Calculated properties

We ran RPBE//r²SCAN+rVV10 on the etch step (*Si)3Si(NH2) + HCl(g) → (*Si)2SiCl(NH2) + *SiH (HCl breaking the Si-Si back bond) on Si(111), with one H on each top Si atom (1.15 nm² cell) (remark: not checked against measurements) and found that its pre-reaction adsorption energy (negative = favorable) is -0.09 eV and its E(product) − E(separated reactants) is 0.69 eV.
We ran RPBE//r²SCAN+rVV10 on the reaction Hf-O-H* + Hf(NMe2)4 → Hf-O-Hf(NMe2)3* + HNMe2 (next cycle's ligand exchange; following O-H* + HfCl4 → O-HfCl3* + HCl and then O-HfCl3* + H2O → O-HfCl2(OH)* + HCl and then O-HfCl2(OH)* + H2O → O-HfCl(OH)2* + HCl and then O-HfCl(OH)2* + H2O → O-Hf(OH)3* + HCl; the grafted Hf is bonded to one O and one OH of the surface) on α-cristobalite SiO2(101) with 4.9 single silanols per nm² (1.63 nm² cell) (remark: not checked against measurements) and found that its adsorption energy prior to reaction, negative for binding is 0.07 eV and its energy of the separated products relative to the separated reactants, at the best site found is -0.50 eV.